Calculated properties

Compound  Symmetry  Functional  Shortest C nearest-neighbour distance [Å]  Maximum distance from C to its first-shell neighbors [Å]
C1 Hf1 N1 Zr1  Pm, no. 6  PBEsol  2.268  2.308
C1 N3 Ti4  C2/m, no. 12  r2SCAN  2.112  2.121